Simulation summary

Within r²SCAN, the Ba2H3I (10-11) surface [P-3m1] is found to have a surface energy of 0.32 J/m2.